First-principles data

Crystal & System & Functional & Remark & Anharmonicity-corrected wavenumber (Morse model) [cm⁻¹] \\
\hline
α-cristobalite SiO$_2$(101) surface with 4.9 single silanol groups per nm² & band of the O-H stretch of hydrogen-bonded OH bonded to Si (one mode per cell) at the reacting site before the step O-MoOCl3* + H → O-MoOCl2* + HCl (earlier: MoOCl4 binds at O-H and loses Cl as HCl), computational cell 1.6 nm² in area & r²SCAN+rVV10 & such values missed their lab check in r2SCAN+rVV10; rough for a hydrogen-bonded group & 3460 \\